- orthorhombic Hf0.5Zr0.5O2 thin film between (111)-oriented TiN electrodes, with 5.6 additional oxygen atoms per square nanometer, N atom (bonded to 6 Ti at 2.14 to 2.19 Å; 3.5 Å into the electrode from the electrode's outer plane that the polarization points towards) in a stack: r2SCAN (remark: one small model of the interface; the oxide has a head-to-head domain wall) Bader charge of N (ground state) -1.81 e
- adsorbate-free Ir(111), Si atom (bonded to H and 3 N) of intact adsorbed SiH(NMe2)3, adsorbed at a surface density of 0.98 × 10¹⁴ per cm²: RPBE ΔSCF on r2SCAN+rVV10 geometries (remark: not checked against measurements; at best metastable, as a reacted form is lower) core-level Si 2p3/2 binding-energy shift (relative to Si bonded to H and 3 N in gaseous SiH(NMe2)3, after adding the adsorbate-free surface's work function) 0.40 eV
- initially bare m-HfO2(-111) after substitution of 5.3 O/nm² by 2 F per O removed, A = 1.31 nm² per surface cell: HSE06//r2SCAN+rVV10 highest occupied level of the slab (relative to vacuum) -9.24 eV, lowest unoccupied level of the slab (relative to vacuum) -3.66 eV
- Cd3Sc in No. 194, DFT-r2SCAN optimised crystal structure: r2SCAN + Boltzmann transport with a constant mean free path (remark: this method missed its lab check; the mean Hall coefficient's sign depends on the scattering that is assumed) ordinary weak-field Hall coefficient at 295 K (negative if electron-like) (field along a) -1.49 ×10⁻¹⁰ m³/C, ordinary weak-field Hall coefficient at 295 K (negative if electron-like) (field along c) 6.71 ×10⁻¹⁰ m³/C, ordinary weak-field Hall coefficient at 295 K (negative if electron-like) (averaged over directions) 1.25 ×10⁻¹⁰ m³/C
- B2 RuHf in No. 221: PBEsol + Boltzmann transport with electron-phonon scattering (remark: the same calculation in r2SCAN missed its lab check) phonon-limited resistivity at 295 K 5.35 μΩ cm, electron mean free path at 295 K, as ρλ over the phonon-limited resistivity 38.3 nm
- bare Ru(0001), reaction Hf(NEtMe)4 → C12H31HfN4* + H* (by C-H scission; Hf(NEtMe)4 = tetrakis(ethylmethylamido)hafnium) at a full inhibitor layer of butylphosphonic acid (bound by BuPO3H2 → PC4H10O3* + ½ H2; 5.7 per nm²), less one molecule per cell,, 1.57 nm² cell, gas at 10 Pa: transition-state theory on optB88-vdW//r2SCAN+rVV10 (remark: not checked against measurements; from a constrained structure, not a true saddle; the reference layer relaxed to a lower form; with estimated vibrations) log10 of the rate constant of the reaction from the adsorbed state in s⁻¹ (250 °C) -24.5
- (0001) face of β-Si3N4 bearing 6.0 NH2 and 6.0 NH per 100 Å², reaction N-SiH(NMe2)2* + NH2 → N-Si(NMe2)2* + NH3 (hydrogen abstraction by a radical; following N-H* + SiH(NMe2)3 → N-SiH(NMe2)2* + HNMe2; the grafted Si is bonded to one NH of the surface), lateral cell size 1.50 nm²: HSE06-D3(BJ)//r2SCAN+rVV10 with a CCSD(T) cluster correction (remark: not checked against measurements) reaction energy (from the separated reactants to the separated products) -0.59 eV, reaction energy (from the separated reactants to the adsorbed products, before desorption) -0.86 eV, desorption energy of the gaseous product 0.26 eV
- Zn at the Σ9 (221)[1-10] symmetric tilt grain boundary in fcc Cu, substituting for Cu, 1.3 solute atoms per nm²: PBEsol + Landauer transport (remark: the same calculation in r2SCAN missed its lab check on pure metals' clean boundaries; may not be converged) specific resistance added to the clean boundary's -0.007 fΩ m², specific resistance 0.240 fΩ m², mean electron reflection probability 21.5 %, Landauer conductance per area 0.8953 ×10¹⁵ S/m²
- Zr5Sb3As in P63/mcm, r2SCAN structure: r2SCAN product ρλ of resistivity and mean free path (constant mean free path, along a) 21.9 ×10⁻¹⁶ Ω m², product ρλ of resistivity and mean free path (constant mean free path, along c) 13.2 ×10⁻¹⁶ Ω m², product ρλ of resistivity and mean free path (constant mean free path, from the conductivity's mean over directions) 17.9 ×10⁻¹⁶ Ω m²
- CH2CCH2 adsorbed on the (100) facet of RuAl with Al as the terminating layer: rev-vdW-DF2 zero-point energy change on adsorption 0.04 eV, net Bader charge on the adsorbate -1.58 e, work function change on adsorption (one adsorbate per 1.07 nm²) 0.32 eV, highest harmonic wavenumber of the adsorbate 2991 cm-1
- 2L MoSe2 (3R, AbA/BcB), compressed along the stacking direction at 4 GPa, stacking written bottom first, anions in caps: HSE06-D3(BJ) on r2SCAN+rVV10 geometries (remark: not checked against measurements) electrostatic potential step (vacuum above minus below) -94.1 mV
- amorphous SiO2 surface bearing 4.1 OH groups per nm², (cyclopentadienyl)trimethoxohafnium adsorbed on a full inhibitor layer of (dimethylamino)trimethylsilane (bound by SiMe3(NMe2) + H* → SiC3H9* + C2H7N; 2.8 per nm²), 1.45 nm² slab cell, gas phase at 10 Pa: transition-state theory on HSE06-D3(BJ)//r2SCAN+rVV10 (remark: not checked against measurements; one patch of a glass that a learned potential made; the slab has a lower form; with estimated vibrations) log10 of the equilibrium fractional coverage by the intact molecule, ignoring reactions (250 °C) -7.9
- a-InGaZnO4 model prepared by cooling at 3 K/ps, O atom (bonded to 2 In and 1 Ga; to 2 In, 1 Ga and 1 Zn without the defect; 2.92 Å from the defect) at an O vacancy (charge 0; the missing O was bonded to 3 In; nearest metals In at 1.7 Å, In at 2.1 Å, In at 2.4 Å, Ga at 2.9 Å and Ga at 3.5 Å): HSE06 on r2SCAN geometries (remark: such values missed their lab check; a learned potential made the glass) quadrupole coupling C_Q of ¹⁷O 3.59 MHz
- SiH3 on Mo(110) with 8.9 preadsorbed Cl atoms per nm², lateral cell area: 1.12 nm²: rev-vdW-DF2 (remark: the layer rearranges into a higher form than its reference, and a lower one may exist) net Bader charge on the adsorbate -0.24 e, work function change on adsorption -0.06 eV, highest harmonic wavenumber of the adsorbate 2108 cm-1
- aniline adsorbed on chlorinated rutile TiO2(110), with 2.6 terminal Cl and 2.6 bridging Cl per nm², not dissociated, surface concentration 0.87E14 cm-2: r2SCAN+rVV10 (remark: not checked against measurements; depends on the slab's thickness) adsorption energy (negative if bound) -1.69 eV
- Br atom transfer from adsorbed AlH(CH3)Br to the Al-terminated Al3Ta(110) surface, leaving AlH(CH3)*: r2SCAN+rVV10//rev-vdW-DF2 (remark: the same calculation in rev-vdW-DF2 missed its lab check; no saddle was found on the path; the top lies below the separated reactants or products) energy of the proposed path's top above the adsorbed reactant 0.33 eV, energy of the proposed path's top relative to the gas-phase reactant -1.93 eV